{"compound": "Gd2CN2O2", "space_group": "P-3m1, #164", "system": "+1.5% biaxial strain in the (0001) plane", "method": "PET-OMat-S (machine-learned potential)", "energy relative to the unstrained structure [meV/atom]": 3.581, "average in-plane normal stress (+ tensile, − compressive) [GPa]": 2.561}
{"compound": "low-temperature monoclinic BaBiO3", "space_group": "P21/c", "system": "+3% biaxial strain in the (001) plane", "method": "PET-OMAD-S (machine-learned potential)", "energy relative to the unstrained structure [meV/atom]": 18.36, "average in-plane normal stress (+ tensile, − compressive) [GPa]": 5.776}
{"compound": "InGaZnO4", "space_group": "R3m, #160", "system": "-3% biaxial strain in the (11-20) plane", "method": "GAM", "energy relative to the unstrained structure [meV/atom]": 15.99, "average in-plane normal stress (+ tensile, − compressive) [GPa]": -6.684}
{"compound": "Ag3Mn3VS8", "space_group": "R-3m", "system": "+0.75% biaxial strain in the (0001) plane", "method": "SevenNet-l3i5 (machine-learned potential)", "energy relative to the unstrained structure [meV/atom]": 0.582, "average in-plane normal stress (+ tensile, − compressive) [GPa]": 0.667}
{"compound": "CH7P7O4", "space_group": "Pc, #7", "system": "-1% biaxial strain in the (100) plane", "method": "rVV10", "energy relative to the unstrained structure [meV/atom]": 0.276, "average in-plane normal stress (+ tensile, − compressive) [GPa]": -0.295}
{"compound": "NaBa4Ta3O12", "space_group": "Im-3m, #229", "system": "+3% shear strain between [110] and [001]", "method": "r2SCAN+rVV10", "energy relative to the unstrained structure [meV/atom]": 3.415, "shearing stress (τ) [GPa]": 2.597}
{"compound": "Fr2ZnCdAs2", "space_group": "P-6m2, #187", "system": "+1.5% biaxial strain in the (0001) plane, other dimensions held", "method": "DFT-PBEsol", "energy relative to the unstrained structure [meV/atom]": 4.287, "average in-plane normal stress (+ tensile, − compressive) [GPa]": 1.366}
{"compound": "MgIrSn2", "space_group": "Cmcm, #63", "system": "+3% uniaxial strain along [001]", "method": "PET-OMat-S (machine-learned potential)", "energy relative to the unstrained structure [meV/atom]": 5.803, "uniaxial stress (tension positive) [GPa]": 2.956}
{"compound": "Sn5S6Te4", "space_group": "P3m1, #156", "system": "-0.8% biaxial strain in the (0001) plane", "method": "rev-vdW-DF2", "remark": "doubtful", "energy relative to the unstrained structure [meV/atom]": 1.109}
{"compound": "beta-MoB", "space_group": "Cmcm", "system": "+1% biaxial strain in the (100) plane, other dimensions held", "method": "PET-MAD-S 1.6 (machine-learned potential)", "energy relative to the unstrained structure [meV/atom]": 3.771, "average in-plane normal stress (+ tensile, − compressive) [GPa]": 5.770}
{"compound": "YbIn2O4", "space_group": "C2/m, #12", "system": "+1.5% shear strain between [0001] and [1-100]", "method": "PET-OMat-S (machine-learned potential)", "energy relative to the unstrained structure [meV/atom]": 0.421, "shearing stress (τ) [GPa]": 0.575}
{"compound": "Y4Pt3Ga", "space_group": "Pmm2", "system": "+2% biaxial strain in the (001) plane", "method": "PET-OMAD-S (machine-learned potential)", "energy relative to the unstrained structure [meV/atom]": 5.674, "average in-plane normal stress (+ tensile, − compressive) [GPa]": 2.035}
{"compound": "Mn4PAs3", "space_group": "Pm, #6", "system": "+1.2% uniaxial strain along [001]", "method": "MACE-MPA-0 (machine-learned potential)", "energy relative to the unstrained structure [meV/atom]": 1.204, "uniaxial stress (tension positive) [GPa]": 2.337}
{"compound": "Mo2As3", "space_group": "C2/m", "system": "-1.6% biaxial strain in the (001) plane", "method": "PET-MAD-S 1.6 (machine-learned potential)", "energy relative to the unstrained structure [meV/atom]": 6.075, "average in-plane normal stress (+ tensile, − compressive) [GPa]": -3.434}
{"compound": "CrMnPt6", "space_group": "P4/mmm", "system": "+1% biaxial strain in the (110) plane", "method": "DFT (r2SCAN)", "remark": "doubtful", "energy relative to the unstrained structure [meV/atom]": 3.231}
{"compound": "SnSe2", "space_group": "R-3m, #166", "system": "+3% uniaxial strain along [11-20], other dimensions held", "method": "r2SCAN+D3(BJ)", "energy relative to the unstrained structure [meV/atom]": 7.544, "uniaxial stress (tension positive) [GPa]": 2.943}